## NbOCl₃·H₂O (P2₁, #4)
DFT-r2SCAN results
ΔE_f: -1.6 eV atom⁻¹

## CuSiPS (R3m)
DFT-r2SCAN results
ΔE_f: -0.4 eV atom⁻¹

## radium iodide (RaI₂) (Fm3̄m, #225)
r2SCAN+rVV10 results
ΔE_f: -2.0 eV atom⁻¹

## Ti₂HfB₄ (P4̄m2, #115)
DFT-r2SCAN results
ΔE_f: -0.9 eV atom⁻¹

## Bi₃Rh (Pnma, #62)
r2SCAN+D4 results
ΔE_f: -0.1 eV atom⁻¹

## TlReO4 (P21)
DFT-r2SCAN results
ΔE_f: -1.6 eV atom⁻¹

## Sn₂Pt₂Mg (P4̄m2, #115)
DFT-PBEsol results
ΔE_f: -0.4 eV atom⁻¹

## GaSnSbO6 (P312)
DFT-HSE06 results
ΔE_f: -1.5 eV atom⁻¹

## Cd₄NaAs₃ (P4/mmm, #123)
DFT-r2SCAN results
ΔE_f: -0.2 eV atom⁻¹

## selenium(IV) oxide (SeO₂) (P4₂/mbc, #135)
DFT-r2SCAN results
ΔE_f: -0.7 eV atom⁻¹
expt.: formation enthalpy -230 kJ/mol, or -0.795 eV/atom (298 K)

## Zn₃Rb₂SiP₄ (C222, #21)
r2SCAN+rVV10 results
ΔE_f: -0.5 eV atom⁻¹

## HfLi₂H₄ (R3̄m, #166)
DFT-r2SCAN results
ΔE_f: -0.4 eV atom⁻¹

## K2TaNbO6 (Cm), no spin
DFT-r2SCAN results
ΔE_f: -2.9 eV atom⁻¹

## RbHgF3 (P63/mmc)
DFT-r2SCAN results
ΔE_f: -2.1 eV atom⁻¹

## InBiCs₂Br₆ (I4/m, #87)
r2SCAN+rVV10 results
ΔE_f: -1.3 eV atom⁻¹

## Ti₂CN (P4/mmm, #123)
DFT-r2SCAN results
ΔE_f: -1.5 eV atom⁻¹

## Au₂Rb (P6/mmm, #191)
r2SCAN+rVV10 results
ΔE_f: -0.2 eV atom⁻¹

## Sn₂In₆Ca (Fmmm, #69)
DFT-r2SCAN results
ΔE_f: -0.1 eV atom⁻¹

## Zn₂Cu₃Ca (Cccm, #66)
DFT-r2SCAN results
ΔE_f: -0.2 eV atom⁻¹

## Ge₄Ir₄Sb₂S₇ (Cmc2₁, #36)
DFT-PBEsol results
ΔE_f: -0.5 eV atom⁻¹

## Fe₄MnSc (F4̄3m, #216)
DFT-r2SCAN results
ΔE_f: 0.0 eV atom⁻¹

## NbSeI (F4̄3m, #216)
optB86b-vdW results
ΔE_f: -0.8 eV atom⁻¹

## AlNaSiO₄ (Pc, #7)
r2SCAN+rVV10 results
ΔE_f: -3.0 eV atom⁻¹
expt.: AlNaSiO4 (nepheline, P63): formation enthalpy -2092.1 kJ/mol (298.15 K)

## Ga₂Ti₅C₃ (R3̄m, #166)
DFT-r2SCAN results
ΔE_f: -0.9 eV atom⁻¹